4H-SiC [P63mc, hexagonal], Ir_Si, 4H polytype, charge 0, spin 1/2, on the hexagonal site of Si, about Cs symmetry, nucleus: Si with 4 C at 1.88 to 1.90 Å, 3.1 Å from the atom with the most spin, mean of 2 alike by PBEsol on HSE06 geometries (remark: the isotropic part lacks core polarization) -> isotropic HFCC of ²⁹Si -11.9 MHz, anisotropic ²⁹Si hyperfine constant b (A∥ = a + 2b) -0.79 MHz
c-Si, Al_Si–Te_Si center, charge 0, spin 1/2, about C3v symmetry, nucleus: Si with 4 Si at 2.35 to 2.36 Å, 5.76 Å from the atom with the most spin, mean of 6 alike by hybrid DFT (HSE06) (remark: the cell is far too small for this state; the isotropic part lacks core polarization) -> isotropic HFCC of ²⁹Si -21.4 MHz, anisotropic ²⁹Si hyperfine constant b (A∥ = a + 2b) -0.35 MHz